Computed values

wurtzite GaN, Moᵢ, total magnetic moment 0 μB for q = +4 and 1 μB for q = +3, metastable configuration at q = +3
functional: r2SCAN
remark: a lower electronic state was found; from an extrapolated curve; such barriers missed their lab check, and real ones can be far lower
classical barrier for electron capture at charge state +4 (configuration-coordinate diagram): 0.33 eV

gas-phase reaction CH3C(O)OH + Si(OH)(OSiH3)3 → H2O + Si(OSiH3)3(OC(O)(CH3)), second reactant: a molecular model of a lone silanol; surface modeled: silica
functional: PW6B95-D3(BJ)//ωB97X-D3(BJ)
remark: not checked against measurements
298 K reaction enthalpy: -4.3 kJ/mol

ZrN (Fm-3m), Mn migration by the vacancy mechanism, on N's site, paired with a vacancy of N
functional: optB86b-vdW on r2SCAN geometries
remark: not checked against measurements
binding energy of the solute–vacancy pair (positive values mean binding): 0.04 eV

O-site F in amorphous In-Zn mixed oxide ([In]:[Zn] = 1:2), O position with first-shell Zn at 1.95, 2.03 Å and In at 2.12, 2.51 Å in the undefected host, E_F at the CB minimum, (1/2)F₂ and (1/2)O₂ as energy references
functional: HISS
remark: a learned potential made the glass; not checked against measurements; one site in one model
formation energy in charge state +1: -1.19 eV
formation energy in charge state -1: 0.28 eV

a-InZnO (In:Zn = 1:1), Zn atom (neighbours O at 1.88, 1.92 and 1.95 Å; H at 1.67 Å; nearest metal Zn at 2.96 Å; 1.67 Å from the defect) at interstitial H (charge -1; as H on metal; nearest metals Zn at 1.7 Å, In at 1.8 Å, In at 3.1 Å, Zn at 3.1 Å and In at 3.3 Å)
functional: r2SCAN
remark: not checked against measurements; a learned potential made the glass; usually not the lowest form at this charge; includes a lasting rearrangement of the glass; without the cell's charged background, about 0.2 eV higher per unit of positive charge; with the core hole its sign may differ
initial-state contribution to the Zn 1s binding energy shift from the average over Zn atoms in the defect-free film: 0.12 eV
ΔE_B(Zn 1s, initial state) with respect to the same site in the defect-free cell: 0.52 eV

Mo (Im3̄m), kink in a step parallel to the [11̄1] direction on the (110) facet, unreconstructed kinked (17 14 5̄) surface with 9.1 Å terraces and a kink every 11.7 Å, mean over Mo sites with CN = 8 (r_cut = 3.25 Å)
functional: PBEsol
z − z_bulk (z along the outward normal of the vicinal surface): -0.19 Å
average bond length change relative to bulk: -3.0 %
centre of the occupied d band (ε_d − E_F): -2.22 eV

TiN(100) (clean surface), MoCl5 adsorbed on a full inhibitor layer of hexafluoroacetylacetone (enol) (bound by Hhfac → C5HO2F6* + ½ H2; 2.8 per nm²), A = 1.78 nm² per cell
functional: r2SCAN+rVV10
remark: the adsorbed precursor is ionized, so this holds only at about one per cell
shortest Cl–H distance between the molecule and an inhibitor (Cl in the molecule, H in the inhibitor): 2.61 Å
precursor Mo height above the top non-hydrogen atom of the undisturbed layer: 2.2 Å
net Bader charge of the adsorbed molecule: -0.44 e

MoF₂ adsorbed on the Si-terminated (101̄1) surface of hexagonal MoSi₂
functional: RPBE//rev-vdW-DF2
remark: the same calculation in rev-vdW-DF2 missed its lab check
formation energy relative to Mo(s), HF(g) and H₂(g): -1.12 eV

intermediate in the aqueous cleavage of the B-O bond of B(OH)2-OSi(OH)3 (a cluster model of borosilicate glass) by F⁻ with NH4⁺, 3 further explicit waters, etchant at 1 mol/L, its parts already together, associative path; at this point: adduct
functional: B3LYP-D4/C-PCM
B–O distance to the leaving group: 1.446 Å
new B–F bond length: 1.472 Å
angle between the newly bound group and the leaving group at the reaction center: 107 °

the aqueous cleavage of the Ge-Ge bond of Ge(GeH3)(SiH3)(OH)-GeH3 (a cluster model of SiGe) by HF, 3 further explicit waters, etchant at 1 mol/L, direct path with no adduct
functional: r2SCAN-D4/SMD//B3LYP-D4
remark: this method missed its lab check; ωB97M-V's barriers for Ge and SiGe are far above those from measured etch rates
overall free-energy barrier ΔG‡ (25 °C, largest climb from the reactants or any earlier minimum): 126.4 kJ/mol
per-bond log10 TST rate (rate in s⁻¹) for 1 M etchant at T = 25 °C: -9.4

NiAl (Pm3̄m), Ge diffusion by exchange with a vacancy, occupying the Ni lattice site, associated with a missing Ni atom
functional: r2SCAN
remark: this method missed its lab check; an upper bound
Q at fixed vacancy concentration: 2.58 eV

diamond cubic Si (Fd-3m), interstitial Ti, charge +1, spin 3/2, about Td symmetry, nucleus: Si with 4 Si at 2.33 to 2.36 Å, 4.8 Å from the atom with the most spin, mean of 4 alike
functional: r2SCAN on HSE06 geometries
N↑ − N↓ in the atom's Voronoi cell: 0.010 electrons

cyclo-CCCH(O)CHCHCH adsorption structure on Ir(211)
functional: rev-vdW-DF2
net Bader charge of the adsorbate: -0.82 e
adsorption-induced work function shift Δφ for a surface area of 1.09 nm² per adsorbate: -0.67 eV
maximum harmonic vibrational wavenumber of the adsorbate: 3087 cm⁻¹

wurtzite Al0.75Sc0.25N with In on 4.17% of the cation sites, stress-free, one quasi-random Al34Sc12In2N48 cell, single domain
functional: r2SCAN
remark: the same calculation in r2SCAN+rVV10 missed its lab check
piezoelectric tensor component d33: 12.7 pm/V
piezoelectric tensor component d31: -4.9 pm/V
piezoelectric tensor component d15: -2.7 pm/V
d33,f (clamped film, along c): 8.00 pm/V

isolated slab with 6 metal-atom layers built from bulk P21/c ZrO₂ in the (001) orientation, F substituted for O at 2 F per O, 1 O replaced per 27 Å² on each face
functional: r2SCAN+rVV10
remark: the same calculation in HSE06 missed its lab check; the k-mesh can miss a band edge
ionization energy from the bulk VBM averaged over both surfaces: 7.71 eV

substitutional F at the O site in amorphous InGaZnO₄ quenched at 3 K/ps, at an O site with original Ga–O bond lengths of 1.89, 1.89 and 1.92 Å, E_F at the CBM, referenced to ½F₂ and ½O₂
functional: r2SCAN
remark: a learned potential made the glass; not checked against measurements; one site in one model; in a larger cell the conduction band may take its electrons; includes a lasting rearrangement of the glass
formation energy in charge state -1: 0.45 eV

diamond (C), Ca_{C}
functional: DD-RSH-CAM
upper limit of the stable charge-state range: 2 e
minimum stable charge q_min: -2 e

polar orthorhombic (Pca21) ZrO2 with Ga on 12.5% of the cation sites and compensating vacancies on 3.12% of the O sites, (001) film at 0% biaxial strain, one quasi-random Zr28Ga4O62 cell
functional: r2SCAN+rVV10
remark: the polar phase is strongly distorted
average volume per cation: 33.68 Å³
average anion off-centring along the polar direction, relative to the fluorite sites: 0.166 Å
(σ_xx + σ_yy)/2 with z along the plane normal, tensile positive: 0.0 GPa

monoclinic HfO₂(001) surface, aminated to give 3.8 bridging NH₂ and 3.8 bridging OH per nm², onto which 7.6 HCl per nm² have been adsorbed, removal of one surface atom as H2O(g), surface area of 1.05 nm² per cell
functional: rev-vdW-DF2//r2SCAN+rVV10
remark: not checked against measurements; a rebuilt layer, which a real surface needn't reach; an upper bound; the starting surface has a lower form
minimum removal energy over the sites sampled, any ligands coming from the surface: 1.54 eV

Si dangling bond (three Si back bonds) near the interface of HfO₂/SiO₂/Si(001), 0.6 Å into the Si from interface 4, the lower (001) face of Si against SiO2, total charge 0, reaction: Si-H → H in one of that atom's back bonds
functional: r2SCAN
remark: one path at one site in one model; the same calculation in HSE06 missed its lab check
E_a (forward): 1.43 eV
energy of the transition state relative to the final state: 0.19 eV
reaction energy ΔE_r (E_FS − E_IS): 1.23 eV

two-atom system of uncharged Mg and Ca in free space, b = 0 trajectory on the lowest electronic state found, as a function of relative translational energy
functional: scalar-relativistic Hartree-Fock
remark: not checked against measurements
apsis of the collision at 1 eV: 2.838 Å
apsis of the collision at 3 eV: 2.253 Å
apsis of the collision at 10 eV: 1.658 Å
apsis of the collision at 30 eV: 1.273 Å
apsis of the collision at 100 eV: 0.921 Å
apsis of the collision at 300 eV: 0.631 Å

one Cu atom replacing one Si atom 5.3 Å under the Si-terminated (021) face of ZrSi₂, axes c < a < b
functional: RPBE on rescaled rev-vdW-DF2 geometries
remark: the same calculation in rev-vdW-DF2 missed its lab check on pure metals
E_sub (Cu replacing Si, solid Cu and Si as references): 0.94 eV

YAuAl (Pnma), r2SCAN cell and atomic positions, with c > a > b
functional: LAK
ballistic conductance per unit area across the (001) plane: 0.325 ×10¹⁵ S/m²
ballistic conductance per unit area across the (100) plane: 0.325 ×10¹⁵ S/m²
ballistic conductance per unit area across the (010) plane: 0.555 ×10¹⁵ S/m²
ballistic conductance per unit area across the (110) plane: 0.497 ×10¹⁵ S/m²
ballistic conductance per unit area across the (101) plane: 0.330 ×10¹⁵ S/m²
ballistic conductance per unit area across the (011) plane: 0.519 ×10¹⁵ S/m²

AlN(0001) with 0.75 ML NH₂ and 0.25 ML NH₃ together capping every top Al atom, surface N atom (bonded to 2 H, N and Al; donating 2 H bonds to N; level with the adsorbate-free surface's top heavy atom) beside reacted F2 (split into HF (with H from the slab, with no bond to the surface) and F (on Al)), adsorbed at a surface density of 1.00 × 10¹⁴ per cm²
functional: r2SCAN on r2SCAN+rVV10 geometries
remark: the slab has an unscreened polarization field; other products may be lower
ground-state Bader charge of N: -1.13 e
final-state Bader charge of N, including the core-hole charge: -1.09 e

O-site N in amorphous In-Ga mixed oxide ([In]:[Ga] = 1:2), O site originally coordinated by three Ga at 1.90, 1.90 and 1.97 Å and one In at 2.54 Å
functional: HSE06
remark: a learned potential made the glass; not checked against measurements, and a related check on crystals missed; a single hole may be bound too weakly; one site in one model
transition level ε(+/0) measured down from the CBM: 1.04 eV
transition level ε(0/-) measured down from the CBM: 1.90 eV
transition level ε(+/0) measured from the VBM: 2.00 eV
transition level ε(0/-) measured from the VBM: 1.13 eV

Σ55 (9-52)[11-2] symmetric tilt grain boundary in bcc W
functional: PBEsol + spin-orbit coupling + Landauer transport
remark: the same calculation in r2SCAN missed its lab check
Sharvin-corrected specific resistance: 1.71 fΩ m²
mean electron reflectance: 57.3 %
area-normalised Landauer conductance, G/A: 0.3357 ×10¹⁵ S/m²

HCN adsorbed on bare Cu(111), coverage 1.14 per nm², intact
functional: r2SCAN+rVV10
remark: this method missed its lab check
E_ad (negative values indicate attraction to the surface): -0.66 eV

wurtzite AlN doped with 4.17% B on the cation sites, (0001) thin film under +2% biaxial strain, one quasirandom Al₄₆B₂N₄₈ supercell, monodomain state
functional: r2SCAN+rVV10
remark: not checked against measurements
C11: 375 GPa
C12: 113 GPa
C13: 108 GPa
C33: 333 GPa
C44: 131 GPa

an isolated pair of neutral Br and Kr atoms, lowest electronic state found, relative to the separate atoms
functional: scalar-relativistic Hartree-Fock
remark: not checked against measurements
V(r = 0.7 Å): 641.1 eV
V(r = 0.8 Å): 393.7 eV
V(r = 0.9 Å): 256.9 eV
V(r = 1 Å): 173.6 eV
V(r = 1.1 Å): 118.6 eV
V(r = 1.2 Å): 81.39 eV

low-density amorphous SiO₂ with a single In interstitial, charge state +1, averaged over cells
functional: r2SCAN
remark: not checked against measurements; the glass is a bond-switching model
diffusion barrier for 10 Å of travel starting at the global-minimum site: 0.33 eV

amorphous-phase In₂O₃, In atom (with a share of the trapped electrons; neighbours O at 2.09, 2.14, 2.14 and 2.47 Å; nearest metal In at 3.04 Å; 4.18 Å from the defect) at interstitial H (charge -1; as a hydroxyl; nearest metals In at 2.3 Å, In at 2.6 Å, In at 2.7 Å, In at 2.8 Å and In at 3.0 Å)
functional: LAK ΔSCF on r2SCAN geometries
remark: not checked against measurements; a learned potential made the glass; it may ionize in a larger cell; metals trap two of the electrons, and in HSE06 such forms are almost never as stable as charge +1; includes a lasting rearrangement of the glass; without the cell's charged background, about 0.2 eV higher per unit of positive charge
In 3d core-level shift (CLS) from the mean In binding energy in the pristine film: -0.43 eV

Σ17(410)[001] symmetric tilt interface in a bicrystal of fcc Al
functional: r2SCAN
remark: this method missed its lab check
grain-boundary energy γ_GB: 0.667 J/m2
area-normalized excess volume: 0.39 Å